DFT results

transition-state theory on optB88-vdW//r2SCAN+rVV10 (no better than guessing on published processes) run on bare Cu(110) versus amorphous SiO2 with 4.1 OH per nm², initial uptake of HfCl4 with no inhibitor, precursor at 10 Pa (remark: r2SCAN+rVV10 missed its lab check on sticking probabilities; first steps on ideal surfaces, not a film's selectivity; one patch of a glass that a learned potential made; the limits are for a further step that takes 1 s or no time; the slab has a lower form; this approach missed its lab check on selectivity; uptake on Cu(110) may be too high) finished: lower limit of log10 of the uptake rate on Cu(110) over that on SiO2 (250 °C) = -4.2, lower limit of log10 of the uptake rate on Cu(110) over that on SiO2 (350 °C) = -6.0, upper limit of log10 of the uptake rate on Cu(110) over that on SiO2 (250 °C) = 0.0, upper limit of log10 of the uptake rate on Cu(110) over that on SiO2 (350 °C) = 0.1